With DFT-r2SCAN, we obtain for AsIrLiSc (space group F-43m) a N(E) within ~0.2 eV of E_F of 0.048 states/eV per atom.

Calculations on AlGaIn2P4 (space group R3m) with SevenNet-l3i5 (machine-learned potential) yield a volume of 23 Å³ per atom.

With optPBE-vdW, we obtain for Mg2O4Zr (space group C2/m) an average electron effective mass of 0.86 mₑ.

Calculations on C4V3Zr (space group Pm-3m) with DFT-PBEsol yield a VRH Poisson's ratio of 0.221, an aggregate compressional wave velocity V_P of 9.386 km s⁻¹, an aggregate shear-wave velocity V_S of 5.616 km s⁻¹ and a Debye characteristic temperature from elastic data of 865.1 K.

Calculations on PtAl7 (space group P2/m) with DFT-HSE06 yield a ΔH_f of -0.3 eV/atom.

Calculations on GaInSTe (space group Pmn2_1) with DFT-PBEsol (remark: doubtful) yield a static dielectric constant of 19.

Calculations on F4O2OsRb2 (space group C2/m) (+2.25% shear, axes [010] and [100]) with r²SCAN+D3(BJ)-ATM yield a wavenumber of the lowest-lying optical phonon at the Brillouin zone centre (negative if imaginary) of 71.69 cm⁻¹, an average high-frequency dielectric constant of 2.574 and a long-wavelength refractive index n_∞ averaged over polarisation directions of 1.604.

With RS-DDH, we obtain for O7Sc2SiSn (space group Cm) (cell parameters taken from Sc2SnGeO7) a calculated direct band gap of 6.794 eV.

With DFT-HSE06, we obtain for AgZn2 (space group P-3m1) a ΔH_f of 0.0 eV/atom.

Calculations on As3GaHf2 (space group P-4m2) with SCAN yield a ΔH_f of -0.8 eV/atom.

With GAM, we obtain for ordered Ta0.5Nb0.5As2 (space group Cm) (uniaxially strained by -3% along [001]) (remark: without LO-TO splitting) a maximum zone-center phonon frequency (no LO-TO splitting) of 289 cm⁻¹.

Calculations on CsF2Fr2H (space group C2/m) with r²SCAN+D3(BJ)-ATM yield an average electron effective mass of 0.42 mₑ.